Calculated properties

Compound, Case, Theory, Remark, Length of the longest F-P bond within the adsorbed species [Å]
adsorbed RhCl(PF₃)₂ on Rh(211) with preadsorbed B at 11.2 atoms/nm², periodic surface cell of 1.78 square nanometres, rev-vdW-DF2, the surface itself rearranges; a bond is so stretched that an adsorbate may be little more than its pieces; it may split as it lands, 1.59